Computed values

Sr2Sb2Te (No. 139) by r²SCAN+SOC → formation energy -1.2 eV per atom
Nb2Ir6AlSi3 (No. 107) by GAM → formation energy -0.9 eV per atom